Within r²SCAN+rVV10, a shorted capacitor of tetragonal (P4mm) BaTiO3 (001) between Ir-ended IrAl(001) electrodes (17 cation planes thick, ending in BaO, CsCl-type IrAl strained to fit the film, abrupt single-domain model) (remark: not checked against measurements; the electrode is strained by up to 6.2%) is found to have an out-of-plane strain in the film's middle (relative to the bulk at the same in-plane lattice) of 0.8 %. an MFM capacitor at 0 V (ferroelectric: tetragonal P4mm KNbO<sub>3</sub> (001), both electrodes: Pd (001)) (16 cation layers, NbO<sub>2</sub>-terminated bottom and KO-terminated top, fcc Pd strained to match the film, abrupt interfaces, single domain, polarization up after spontaneous reversal from down) was studied in r²SCAN+rVV10 (remark: not checked against measurements), where its out-of-plane strain in the film's middle (relative to the bulk at the same in-plane lattice) equals 0.3 % and its mean out-of-plane polar cation-anion offset in the bulk equals 0.14 Å. Within r²SCAN+rVV10, (0001)-oriented wurtzite Al<sub>0.67</sub>Sc<sub>0.33</sub>N between shorted (111)-oriented aluminum electrodes (8 cation planes thick, ordered alloy with zigzag chains of the rarer cation, fcc Al strained to fit the film, abrupt single-domain model, with 1 N added for each outermost cation at its top interface, polarized toward the top interface) (remark: not checked against measurements; an electrode reconstructed) is found to have an out-of-plane strain in the film's middle (relative to the bulk at the same in-plane lattice) of -0.5 %. Within r²SCAN+rVV10, a RuAl(001)/BaTiO<sub>3</sub>(001)/RuAl(001) capacitor (P4mm film, Ru-terminated electrodes) under short-circuit boundary conditions (17 cation layers, BaO-terminated, CsCl-type RuAl strained to match the film, abrupt interfaces, single domain) (remark: not checked against measurements; the electrode is strained by up to 5.9%) is found to have an out-of-plane strain in the film's middle (relative to the bulk at the same in-plane lattice) of -0.2 %. Within r²SCAN+rVV10, a short-circuited thin-film capacitor of (001)-oriented P4mm PbTiO<sub>3</sub> contacted by the SrO planes of two SrRuO<sub>3</sub>(001) electrodes (17 cation planes thick, ending in TiO2, cubic perovskite SrRuO3 strained to fit the film, abrupt single-domain model, with Al in place of all the outermost cations at its top interface, polarized toward the top interface) (remark: not checked against measurements) is found to have an out-of-plane strain in the film's middle (relative to the bulk at the same in-plane lattice) of -1.6 % and a mean out-of-plane polar cation-anion offset in the bulk of 0.41 Å. a short-circuited thin-film capacitor of (001)-oriented P4mm KNbO<sub>3</sub> contacted by the SrO planes of two SrVO<sub>3</sub>(001) electrodes (17-cation-layer film, NbO<sub>2</sub> termination, SrVO<sub>3</sub> (cubic perovskite) strained to the film lattice, abrupt monodomain model) was studied in r²SCAN+rVV10 (remark: not checked against measurements), where its out-of-plane strain in the film's middle (relative to the bulk at the same in-plane lattice) equals -0.7 % and its mean out-of-plane polar cation-anion offset in the bulk equals 0.14 Å. Within r²SCAN+rVV10, an MFM capacitor at 0 V (ferroelectric: tetragonal P4mm PbTiO<sub>3</sub> (001), both electrodes: Pt (001)) (17 cation planes thick, ending in PbO, fcc Pt strained to fit the film, single domain, with Ba in place of all the outermost cations at its top interface, polarized toward the top interface) (remark: not checked against measurements) is found to have an out-of-plane strain in the film's middle (relative to the bulk at the same in-plane lattice) of -2.2 % and a mean out-of-plane polar cation-anion offset in the bulk of 0.41 Å. the short-circuited MoN/wz-GaN/MoN heterostructure (N-terminated electrodes, all layers (0001)-oriented) (8 cation planes in the film, lattice mismatch taken up by straining the NiAs-type MoN, sharp-interface monodomain model) was studied in r²SCAN+rVV10 (remark: not checked against measurements; an electrode reconstructed), where its out-of-plane strain in the film's middle (relative to the bulk at the same in-plane lattice) equals 0.2 %. a shorted capacitor of tetragonal (P4mm) KNbO3 (001) between Ru-ended RuAl(001) electrodes (17 cation planes thick, ending in NbO2, CsCl-type RuAl strained to fit the film, abrupt single-domain model) was studied in r²SCAN+rVV10 (remark: not checked against measurements; the electrode is strained by up to 5.8%), where its out-of-plane strain in the film's middle (relative to the bulk at the same in-plane lattice) equals -0.8 %. a shorted capacitor of tetragonal (P4mm) BaTiO3 (001) between NiO2-ended LaNiO3(001) electrodes (17 cation planes thick, ending in BaO, cubic perovskite LaNiO3 strained to fit the film, abrupt single-domain model) was studied in r²SCAN+rVV10 (remark: not checked against measurements), where its out-of-plane strain in the film's middle (relative to the bulk at the same in-plane lattice) equals -0.9 % and its mean out-of-plane polar cation-anion offset in the bulk equals 0.14 Å. Within r²SCAN+rVV10, a shorted capacitor of tetragonal (P4mm) KNbO3 (001) between TiC(001) electrodes (16 cation planes thick, ending in NbO2 below and KO above, rock-salt TiC strained to fit the film, abrupt single-domain model, polarized toward the top interface) (remark: not checked against measurements; the electrode is strained by up to 8.1%) is found to have an out-of-plane strain in the film's middle (relative to the bulk at the same in-plane lattice) of -0.9 %. a short-circuited thin-film capacitor of (001)-oriented P4mm PbZr<sub>0.5</sub>Ti<sub>0.5</sub>O<sub>3</sub> contacted by the NiO<sub>2</sub> planes of two LaNiO<sub>3</sub>(001) electrodes (17 cation planes thick, ending in PbO, ordered alloy, cubic perovskite LaNiO3 strained to fit the film, abrupt single-domain model) was studied in r²SCAN+rVV10 (remark: not checked against measurements; the electrode is strained by up to 5.1%), where its out-of-plane strain in the film's middle (relative to the bulk at the same in-plane lattice) equals -0.9 %. a shorted capacitor of tetragonal (P4mm) BaTiO3 (001) between Cr(001) electrodes (16 cation planes thick, ending in TiO2 below and BaO above, bcc Cr strained to fit the film, single domain, polarized away from the top interface) was studied in r²SCAN+rVV10 (remark: not checked against measurements; an interface reacted), where its out-of-plane strain in the film's middle (relative to the bulk at the same in-plane lattice) equals 0.1 %. Within r²SCAN+rVV10, a short-circuited thin-film capacitor of (001)-oriented P4mm BaTiO<sub>3</sub> contacted by the RuO<sub>2</sub> planes of two SrRuO<sub>3</sub>(001) electrodes (17 cation planes thick, ending in BaO, cubic perovskite SrRuO3 strained to fit the film, abrupt single-domain model, with Pb in place of all the outermost cations at its top interface, polarized away from the top interface) (remark: not checked against measurements) is found to have an out-of-plane strain in the film's middle (relative to the bulk at the same in-plane lattice) of -0.8 % and a mean out-of-plane polar cation-anion offset in the bulk of 0.14 Å. the HfN/o-ZrO<sub>2</sub>/HfN stack in short circuit ((001)-oriented Pca2_1 film, Hf-terminated (111) electrodes) (8 cation monolayers, rocksalt HfN epitaxially strained to the ferroelectric, atomically sharp interfaces, monodomain, P referenced to the Fm-3m fluorite phase) was studied in r²SCAN+rVV10 (remark: not checked against measurements), where its out-of-plane strain in the film's middle (relative to the bulk at the same in-plane lattice) equals 0.3 % and its mean out-of-plane polar cation-anion offset in the bulk equals 0.29 Å. an MFM capacitor at 0 V (ferroelectric: tetragonal P4mm BaTiO<sub>3</sub> (001), both electrodes: Au (001)) (17 cation planes thick, ending in TiO2, fcc Au strained to fit the film, abrupt single-domain model) was studied in r²SCAN+rVV10 (remark: not checked against measurements), where its out-of-plane strain in the film's middle (relative to the bulk at the same in-plane lattice) equals -1.1 % and its mean out-of-plane polar cation-anion offset in the bulk equals 0.14 Å. a shorted capacitor of tetragonal (P4mm) KNbO3 (001) between Pt(001) electrodes (17 cation planes thick, ending in NbO2, fcc Pt strained to fit the film, abrupt single-domain model) was studied in r²SCAN+rVV10 (remark: not checked against measurements), where its out-of-plane strain in the film's middle (relative to the bulk at the same in-plane lattice) equals -0.6 % and its mean out-of-plane polar cation-anion offset in the bulk equals 0.14 Å. Within r²SCAN+rVV10, an MFM capacitor at 0 V (ferroelectric: tetragonal P4mm KNbO<sub>3</sub> (001), both electrodes: Al (001)) (17 cation planes thick, ending in KO, fcc Al strained to fit the film, abrupt single-domain model) (remark: not checked against measurements; an electrode reconstructed) is found to have an out-of-plane strain in the film's middle (relative to the bulk at the same in-plane lattice) of -1.0 %. an MFM capacitor at 0 V (ferroelectric: tetragonal P4mm PbTiO<sub>3</sub> (001), both electrodes: Cr (001)) (17 cation layers, PbO-terminated, bcc Cr strained to match the film, abrupt interfaces, single domain) was studied in r²SCAN+rVV10 (remark: not checked against measurements), where its out-of-plane strain in the film's middle (relative to the bulk at the same in-plane lattice) equals 0.1 % and its mean out-of-plane polar cation-anion offset in the bulk equals 0.41 Å.